Ge4(CO3)Cl6·H2O [P21/m] by r²SCAN+rVV10 -> E_form -1.05 eV/atom
spinel cobalt rhodite(311) surface by r²SCAN (remark: may be polar) -> E_surf 1.75 J/m²
monoclinic Cu8In7CrSe8S8 [C2] by HSEsol -> density 5.33 g cm⁻³, energy relative to competing phases 47 meV per atom
orthorhombic LiCaP [Pnma] by r²SCAN -> K_0 51 GPa
tetragonal Hg2GeSe4 [I-4] by HSE06+D3 -> E_form -0.32 eV/atom
Sc2Ag2Zn15 [R-3m], neutral Zn vacancy, Zn-rich by r²SCAN -> formation enthalpy 0.75 eV
triclinic YPS4 (yttrium thiophosphate) [P-1] by QSGW with the vertex -> vertex-corrected QSGW band gap 3.74 eV, lowest direct QP bandgap (QSGW incl. vertex correction) 3.83 eV
orthorhombic La2Rh3Al5 [Ibam] by r²SCAN -> net magnetization 0.00 μ_B/atom
theta-CuAl2 [I4/mcm], (110) surface by r²SCAN -> E_surf 1.17 J/m²
trigonal Mg5Te4Se [P3m1] by r²SCAN+rVV10 -> K_0 40 GPa
orthorhombic Mn2Pt5Ga [Cmmm] by r²SCAN -> E_form -0.66 eV/atom
tetragonal V5Ge3 [I4/mcm] by r²SCAN+rVV10 -> maximum local moment m_max 0.96 μ_B, J_s 0.00 T, spin polarization ratio at the Fermi energy (absolute value) 0.00 %, ferromagnetic stabilization energy relative to the lowest competing magnetic order -15 meV per magnetic atom
orthorhombic Ag3Al(121) surface [Pmmn] by r²SCAN -> workfunction 4.43 eV
BiZrO4 [P-1] by r²SCAN+rVV10 -> E_form -2.44 eV/atom
Er2Sn2O7 [Fd-3m] by HSE06 (remark: 4f levels left out) -> calculated smallest valence-to-conduction band separation at the same k-point 4.52 eV
orthorhombic lanthanum indate [Pnma] by PBEsol -> density 7.20 g cm⁻³, energy relative to competing phases -14 meV per atom